Within SevenNet-l3i5 (machine-learned potential), rhombohedral GaIn2LuO6 (#146) is found to have a stiffness matrix element C44 of 63.24 GPa, an isotropic Poisson ratio (VRH) of 0.326, a polycrystalline P-wave velocity of 5.746 km/s, a S-wave velocity of the polycrystalline material of 2.921 km/s and a Debye temperature ΘD from the average sound velocity of 419.9 K. Within DFT-r2SCAN, tetragonal CFeO2Sr (#123) is found to have a net magnetic moment μ of 0.4 μB per atom. Within DFT-PBEsol, AsNbO4 (P-1) is found to have a compression modulus of 43 GPa. Pb2TiSiO6 (Fm-3m) was studied in DFT-PBEsol, where its compression modulus equals 206 GPa. NaLaTi2O6 (P4/mmm) was studied in DFT-PBEsol, where its theoretical lowest direct bandgap equals 2.154 eV. monoclinic Co2FeNi2Ru (#6) (-1% [010] uniaxial strain) was studied in DFT-PBE, where its atomic volume equals 12 Å^3/atom. trigonal C2N2Nb3Zr (#164) (P-3m1 ordering, 25% unlike pairs) was studied in DFT-r2SCAN, where its mass per unit volume equals 7.766 g/cm3, its average nearest-neighbour interatomic distance equals 2.226 Å, its length of lattice vector a equals 3.085 Å and its unit cell dimension c equals 21.90 Å. hexagonal AsMn2P (#187) was studied in SevenNet-l3i5 (machine-learned potential), where its atomic volume equals 15 Å^3/atom. Within DFT-PBEsol, thortveitite-type indium digermanate (#12) (+1% [001] uniaxial strain) is found to have a d_max from In to its first coordination shell of 2.215 Å and a mean transverse normal strain of -0.340 %. Within DFT-HSE06, a two-dimensional (2D) nanosheet of stannic selenide (SnSe2) is found to have a conduction band minimum below the vacuum level of 5.0 eV. LuScTa2O8 (P2) (+1.6% biaxial strain in the (001) plane) was studied in MACE-MPA-0 (machine-learned potential), where its atomic volume equals 13 Å^3/atom. Within GLLB-SC, a sheet of HfZrSeS3O2 (remark: doubtful) is found to have a directionally averaged hole effective mass (harmonic mean) of 0.445 m₀.